Formula & Symmetry & Functional & Result \\
\hline
Ta2VFe3 & P63/mmc & r²SCAN & nearest neighbours (Fe–Fe) 2.40 Å; nearest neighbours (V–Fe) 2.46 Å; nearest neighbours (Ta–V) 2.86 Å \\
Zr2TaAl2 & P4/mbm, #127 & r²SCAN & nearest neighbours (Al–Al) 2.56 Å; nearest neighbours (Zr–Al) 2.75 Å; nearest neighbours (Ta–Al) 2.85 Å \\
YCu2Zn5 & Immm, #71 & r²SCAN & nearest neighbours (Cu–Zn) 2.41 Å; nearest neighbours (Y–Cu) 2.98 Å \\
C18H16O4 & P21, #4 & r2SCAN+rVV10 & nearest neighbours (C–H) 1.08 Å; nearest neighbours (C–O) 1.21 Å; nearest neighbours (C–C) 1.35 Å \\
copper pyrovanadate & C2/m, #12 & r²SCAN & nearest neighbours (V–O) 1.67 Å; nearest neighbours (Cu–O) 1.89 Å \\
DyRh2Zn20 & Fd-3m & r²SCAN & nearest neighbours (Rh–Zn) 2.48 Å; nearest neighbours (Zn–Zn) 2.58 Å; nearest neighbours (Dy–Zn) 3.04 Å \\
TlLuP2S6 & P21, #4 & r²SCAN & nearest neighbours (P–S) 1.98 Å; nearest neighbours (Lu–S) 2.78 Å; nearest neighbours (Tl–S) 3.17 Å \\
Rb3Ir2H9 & P63/mmc & r²SCAN & nearest neighbours (Ir–H) 1.61 Å; nearest neighbours (Rb–H) 2.96 Å \\
Tm3Cu4Sn4 & Immm & r²SCAN & nearest neighbours (Cu–Sn) 2.59 Å; nearest neighbours (Tm–Sn) 3.00 Å \\
Cs6PbBr8 & R-3 & r2SCAN+rVV10 & nearest neighbours (Pb–Br) 3.04 Å; nearest neighbours (Cs–Br) 3.59 Å \\
V3Mo(PO4)6 & P1, #1 & r2SCAN+U & nearest neighbours (P–O) 1.51 Å; nearest neighbours (V–O) 1.81 Å; nearest neighbours (Mo–O) 1.97 Å \\
Sn5S2I6 & C2/m, #12 & r2SCAN+rVV10 & nearest neighbours (Sn–S) 2.62 Å; nearest neighbours (Sn–I) 3.13 Å \\
Na2LaPaS4 & P2/m, #10 & r²SCAN & nearest neighbours (Pa–S) 2.80 Å; nearest neighbours (La–S) 2.89 Å; nearest neighbours (Na–S) 2.91 Å \\
BaAg8As4 & I4/m, #87 & r²SCAN & nearest neighbours (Ag–As) 2.65 Å; nearest neighbours (Ba–As) 3.57 Å \\
C14H19BrO4 & P21, #4 & r2SCAN+rVV10 & nearest neighbours (C–H) 1.09 Å; nearest neighbours (C–O) 1.21 Å; nearest neighbours (C–C) 1.51 Å; nearest neighbours (C–Br) 1.98 Å \\
NpTa3O10 & Fddd, #70 & r2SCAN+U & nearest neighbours (Ta–O) 1.84 Å; nearest neighbours (Np–O) 1.85 Å \\